## (101) surface of α-cristobalite SiO2 with 4.9 Q³ silanols per nm², reaction O-Sn(OMe)3* + H2O → O-Sn(OH)(OMe)2* + MeOH (co-reactant's ligand exchange; following O-H* + Sn(OMe)4 → O-Sn(OMe)3* + MeOH; the grafted Sn is bonded to one O and one OH of the surface), 1.63 nm² surface cell
rev-vdW-DF2//r²SCAN+rVV10 results
remark: r2SCAN+rVV10 missed its lab check on barriers
activation energy Ea measured from the adsorbed state: 0.38 eV
transition-state energy relative to the separated reactants: -0.51 eV
E(TS) − E(adsorbed products): 0.30 eV
overall barrier for reaction and desorption, taken as the largest uphill energy difference from any earlier to any later state: 0.98 eV

## hydrogen-terminated germanium (111) with one Ge-H bond per top-layer atom, etch step (*Ge)3Ge• + BCl3(g) → (*Ge)3GeCl + BCl2(g) (the dangling bond taking Cl from BCl3), 1.25 nm² supercell
r²SCAN+rVV10 results
remark: this method missed its lab check on barriers; a lower path may exist; a state is metallic, and so sensitive to the k-mesh; no saddle was found; semilocal DFT tends to lower or remove radicals' barriers
Ea (from the adsorbed state): 1.84 eV
overall reaction barrier, taken as the greatest climb from any state to a later one on the energy profile including desorption: 1.84 eV

## β-Si3N4(0001) surface with 6.0 NH2/nm² and 6.0 NH/nm², reaction N-H* + N-Ti(OiPr)3* → (N)2Ti(OiPr)2* + iPrOH (later ligand exchange; following N-H* + Ti(OiPr)4 → N-Ti(OiPr)3* + iPrOH; the grafted Ti is bonded to one NH of the surface), 1.50 nm² surface cell
HSE06-D3(BJ)//r²SCAN+rVV10 results
remark: r2SCAN+rVV10 missed its lab check on barriers; may be largely strain
energy barrier: 1.16 eV
E(TS) − E(adsorbed products): 0.27 eV
overall barrier for reaction and desorption, taken as the largest uphill energy difference from any earlier to any later state: 1.51 eV

## clean GaP(110) surface, etch step (*Cl)2(*PH)GaCl → the surface without it + GaCl3(g) (GaCl3 leaving; once the site has reacted with 3 HCl), surface unit cell of 1.25 nm²
ωB97M-V//r²SCAN+rVV10 results
remark: not checked against measurements; no saddle was found
reaction barrier: 1.80 eV

## bixbyite In2O3(111) with a bridging hydroxyl coverage of 3.4 OH/nm², reaction O-H* + GaMe3 → O-GaMe2* + CH4 (first ligand exchange), surface cell area 1.78 nm²
HSE06-D3(BJ)//r²SCAN+rVV10 results
remark: r2SCAN+rVV10 missed its lab check on barriers; a higher saddle may lie on the way
Ea from the adsorbed state: 1.05 eV
transition-state energy relative to the separated reactants: -0.51 eV
reverse activation energy from an intermediate: 1.63 eV
energetic span of the reaction path, desorption included (largest rise from any state to a later one): 1.05 eV

## clean GaN(11-20), reaction B(C2H5)3(g) → B(C2H5)2* + C2H5* (dissociative adsorption; B(C2H5)2 goes to the N atom and C2H5 to the Ga atom) at two bonded surface atoms (bare Ga and bare N), 1.14 nm² cell
rev-vdW-DF2//r²SCAN+rVV10 results
remark: r2SCAN+rVV10 missed its lab check on barriers
activation energy Ea measured from the adsorbed state: 0.49 eV
transition-state energy relative to the separated reactants: -1.08 eV
ΔE‡_rev: 1.08 eV
overall ΔE‡ (greatest rise from any state to any that follows it): 0.49 eV

## hydroxylated ZrO2(-111) (monoclinic) with 2.3 terminal OH, 2.3 bridging OH and 2.3 H2O per square nanometre, reaction O-H* + SiH2(NEt2)2 → O-SiH2(NEt2)* + HNEt2 (first ligand exchange), surface cell area 1.33 nm²
ωB97M-V//r²SCAN+rVV10 results
remark: r2SCAN+rVV10 missed its lab check on barriers; a higher saddle may lie on the way; the saddle covers only part of the step
barrier height with respect to an intermediate: 0.27 eV
transition-state energy relative to the separated reactants: -1.26 eV
reverse activation barrier measured from the adsorbed final state: 0.22 eV
energetic span of the reaction path, desorption included (largest rise from any state to a later one): 0.63 eV

## clean Ge(001)-2×1, reaction AsH3(g) → AsH2* + H* (dissociative adsorption; AsH2 goes to the Ge atom and H to the P atom) at the two atoms of one dimer (bare Ge and bare P), 2.56 nm² cell
r²SCAN+rVV10 results
remark: this method missed its lab check on barriers; the adsorbed state is at another site
Ea from the adsorbed state: 0.87 eV